DFT results

[WC] rock-salt TiN [Fm-3m], (001) surface, 6.3 Å film (remark: doubtful: it includes the strain energy of another functional's geometry): γ_surf = 1.45 J m-2
[PET-OMat-S (machine-learned potential)] Pb2SnSe2Te [Imm2]: average volume per atom = 31.2 Å³/atom
[RPBE] KO4Cl, (001)-oriented film, thickness: approx. 7 Å: calculated minimum direct energy gap = 5.487 eV
[GGA-PBE] lanthanum antimonide, (001)-oriented film, thickness of about 13 Å, with substitution of the outermost La by Sc: vacuum work function = 4.52 eV
[PBEsol+U] rhombohedral Mg2TiSnO6 [No. 146]: hole effective mass (harmonic mean over directions) = 1.772 mₑ
[r²SCAN+rVV10] antifluorite potassium hexabromoplatinate(IV), (111) surface, slab thickness = 18.3 Å: electron affinity χ = 5.11 eV
[GGA-PBE] CoAl6, (100) film, about 9 Å thick ({310} on the underlying cubic axes): a = 3.910 Å, b-axis length = 6.172 Å, ⟨dNN⟩ = 2.483 Å, z_max − z_min of the atomic positions = 7.610 Å
[LDA] monoclinic Al4SbPAs2 [No. 6], neutral Li at an interstitial site, 32-site supercell, all Δμ = 0 relative to the elemental phases (remark: doubtful: it includes the strain energy of another functional's geometry): formation enthalpy = 0.05 eV
[GGA-PBEsol] trigonal AgCu2 [No. 164], (10-10) surface, slab thickness = 11.7 Å: vacuum work function = 4.60 eV
[GGA-PBE] tetragonal TiNbC2 [No. 123], (110) surface, slab thickness = 6.6 Å (remark: doubtful: it includes the strain energy of another functional's geometry): γ_surf = 1.40 J m-2
[PBE+D3(BJ)] trigonal SnSi2CGe2 [No. 156], neutral Si-on-Ge antisite (next to 4 Si), 24-site supercell, all Δμ = 0 relative to the elemental phases (remark: doubtful: it includes the strain energy of another functional's geometry): formation enthalpy = -0.11 eV
[GGA-PBE] monoclinic Pt3Ni4 [No. 12], (100) surface, slab thickness = 5.3 Å: electronic DOS in a window of about ±0.2 eV centered on the Fermi energy = 1.822 states/eV per atom, spin polarisation in the vicinity of the Fermi level = -69.19 %, largest atomic spin magnetic moment = 0.867 μ_B
[HSE06@PBE] In3AlGa2Se6, free-standing 2D crystal (remark: doubtful): ionisation energy = 6.52 eV
[GGA-PBE] orthorhombic Al3B2P5 [No. 44]: a = 3.583 Å, b-axis length = 18.49 Å, c = 5.096 Å, D_calc = 2.532 g/cc, ⟨dNN⟩ = 2.131 Å, separation of the closest pair of atoms = 2.003 Å
[RPBE] trigonal GaAlNP [No. 156], (11-20) surface, slab thickness = 7.1 Å: calculated minimum direct energy gap = 1.202 eV
[GGA-PBEsol] cubic cerium dialuminide [No. 227], neutral missing Al atom, 24-atom supercell: average outward breathing displacement of the defect's nearest neighbours = -0.039 Å, maximum atomic displacement in the host lattice = 0.092 Å
[SCAN] monoclinic SnSi5Ge5C [No. 6]: electronic DOS in a window of about ±0.4 eV centered on the Fermi energy = 0.097 states/eV per atom
[PBEsol+D3(BJ)] In5P3Sb2 [Imm2] (remark: doubtful: it includes the strain energy of another functional's geometry): formation enthalpy = -0.05 eV per atom
[LDA] trigonal PtSeTe [No. 156]: electronic DOS in a window of about ±0.2 eV centered on the Fermi energy = 0.336 states/eV per atom
[GGA-PBE] BaAgBi [P63/mmc]: calculated energy band gap = 0.00 eV
[GGA-PBE] Cu4AgAl [Pm]: average volume per atom = 13.4 Å³/atom
[GGA-PBE] Zn2SeTe [P3m1], P substituting for Te, 1 in 9 (remark: doubtful: it includes the strain energy of another functional's geometry): substitutional energy = 0.87 eV
[GGA-PBEsol] Ni2AuIn2 [P3m1]: second-order elastic constant C33 = 261.1 GPa, second-order elastic constant C44 = 36.08 GPa
[HSE06@PBE] monoclinic GeSiN2O [No. 9]: calculated energy band gap = 5.50 eV